First-principles data

crystal	system	theory	remark	core-level Al 2p3/2 binding-energy shift (relative to the substrate's own line) [eV]	initial-state part of the Al 2p3/2 shift (relative to the substrate's own line) [eV]	final-state (screening) part of the Al 2p3/2 shift (relative to the substrate's own line) [eV]
clean α-Al2O3(0001) surface	surface Al atom (bonded to 5 O; 1.5 Å below the adsorbate-free surface's top heavy atom) beside reacted SiI4 (split into I3Si (on Al and O) and I (on Al)), at a coverage of 0.73/nm²	r²SCAN ΔSCF on r²SCAN+rVV10 geometries	its lab check passed, but had no case like this; other products may be lower	0.37	0.23	0.14